Calculated properties

formula & symmetry & case & method & remark & mean density of states in a window of roughly ±0.4 eV centred on E$_F$ [states/eV per atom] \\
\hline
tetragonal In$_5$Ni & I4/mcm & Pb$_{\mathrm{In}}$ center (10-fold site), 1 out of 20 & N12 & doubtful & 0.363 \\